Calculated properties

Task: estimate the ωB97M-V//ωB97X-D3(BJ) result for gaseous ZnClI (name: chloroiodozinc) (remark: not checked against measurements).
Answer: IE_ad 9.91 eV and EA_adiab 1.22 eV

Task: estimate the r²SCAN result for an O atom (bonded to 4 In; 3.01 Å from the defect) at an O vacancy holding one H (charge -1; as H on metal; the missing O was bonded to 3 In; nearest metals In at 1.4 Å, In at 1.9 Å, In at 2.3 Å, In at 3.1 Å and In at 3.8 Å) in non-crystalline In2O3 (remark: not checked against measurements; a learned potential made the glass; metals trap two of the electrons, and in HSE06 such forms are almost never as stable as charge +1; without the cell's charged background, about 0.2 eV higher per unit of positive charge; with the core hole its sign may differ).
Answer: O 1s XPS binding energy shift (initial-state approximation) referenced to the mean of all O sites in the defect-free film -0.35 eV and initial-state oxygen 1s core-electron binding energy minus that of the same atom without the defect 0.01 eV

Q: What does r2SCAN-D4/SMD//B3LYP-D4 give for the Ti-O bond-breaking step in the wet etch of Ti(OH)3-OSi(OH)3 (cluster model of Ti silicate) by aqueous HF with H3O⁺ (3 additional explicit water molecules, 1 M preassociated etchant, incoming ligand binds to the metal first) (remark: this method missed its lab check; includes the metal's uptake of water; the metal may hold too few waters; forms with a further bridge, which can be much lower, were left out)?
A: The Gibbs free energy of the reactant complex relative to the separated reactants at 25 °C is -15.3 kJ mol⁻¹, the relative free energy ΔG of IM1 at 25 °C (bond still intact, new ligand other than water at the metal centre, separated reactants taken as zero) is -45.9 kJ mol⁻¹, the ΔG of TS2 vs. separated reactants (H transfer, 25 °C) is -24.7 kJ mol⁻¹, the G(INT2) − G(separated reactants) at 25 °C (bond intact, new non-aqua ligand on the metal) is -21.5 kJ mol⁻¹, the ΔG(separated reactants → Ti-O cleavage TS3) at 25 °C is -14.0 kJ mol⁻¹ and the ΔG of the product complex vs. separated reactants (25 °C) is -21.8 kJ mol⁻¹.

Q: What does LAK on r2SCAN geometries give for an In atom (bonded to 4 O; 1.74 Å from the defect) at an O vacancy holding one H (charge -1; as H on metal; the missing O was bonded to 4 In; nearest metals Ga at 1.7 Å, In at 1.7 Å, In at 1.8 Å, In at 3.2 Å and Zn at 3.6 Å) in amorphous indium gallium zinc oxide with an atomic ratio of In:Ga:Zn = 4:1:1 (remark: such values missed their lab check, which had only other elements; a learned potential made the glass; it may ionize in a larger cell; metals trap two of the electrons, and in HSE06 such forms are almost never as stable as charge +1)?
A: The ¹¹⁵In C_Q is -136 MHz.

Q: What does PBE0-D3(BJ) on r2SCAN+rVV10 geometries give for the reaction Si-OH + H2O → Si-OH + H2O of one molecule with one Si-OH bond in OH-containing amorphous SiO2 (OH/Si molar ratio 1/6, cell composition Si36O75H6) (at a representative 1.6 Å Si–O bond, with the attacked Si coordinated by 4 O, and the leaving O by 1 H and 1 Si at 126° to that bond) (remark: the same calculation in r2SCAN+rVV10 missed its lab check on reaction energies; the glass is a bond-switching model; an exchange, so it measures only a rearrangement of the glass)?
A: The ΔE_r (free gas + empty glass → reacted glass + free gaseous byproduct, < 0 if favorable) is -0.01 eV.

Task: estimate the transition-state theory on rev-vdW-DF2//r2SCAN+rVV10 result for the ligand transfer O* + SF4 → O-SF3* + F*, which hands F to a top Mg atom (originally bonded to 5 O) on pristine MgO(100) surface (lateral cell area of 1.41 nm²) (remark: not checked against measurements).
Answer: base-10 logarithm of the forward rate constant in s⁻¹ at 150 °C, with the adsorbed state as the initial state 5.5, base-10 logarithm of the forward rate constant in s⁻¹ at 250 °C, with the adsorbed state as the initial state 7.0 and base-10 logarithm of the forward rate constant in s⁻¹ at 350 °C, with the adsorbed state as the initial state 7.9

Task: estimate the ωB97M-V//r2SCAN+rVV10 result for the reaction O-H* + HfCpCl3 → O-HfCl3* + CpH (HfCpCl3 = trichloro(cyclopentadienyl)hafnium) at a full inhibitor layer of acetic acid (bound by AcOH + OH* → C2H3O2* + H2O; 3.4 per nm²) on amorphous SiO2 with 4.1 OH per nm² (1.45 nm² cell) (remark: not checked against measurements; one patch of a glass that a learned potential made; the slab has a lower form).
Answer: E_TS relative to the separated reactants 1.62 eV, barrier height measured from the adsorbed state 2.63 eV, transition-state destabilization by the inhibitor (positive if raised), inhibited minus uninhibited surface at their respective best sites 1.51 eV, reaction energy before product desorption, relative to the separated reactants -0.72 eV and energy of the separated products relative to the separated reactants 0.02 eV

Task: estimate the RPBE result for C_i migration in C54 TiSi2 (path: the lowest for long-range travel along one line) (remark: not checked against measurements).
Answer: diffusion energy barrier 0.85 eV